Computed values

Na₂TeCl₃Br₃ [R3m, #160] by DFT-LDA (remark: doubtful: it includes the strain energy of another functional's geometry) -> formation energy per atom -1.14 eV per atom